DFT results

Compound & Symmetry & Functional & Calculated E_gap [eV] \\
\hline
SrRbCsSe2O8 & R3m, rhombohedral & DFT-r2SCAN & 4.68 \\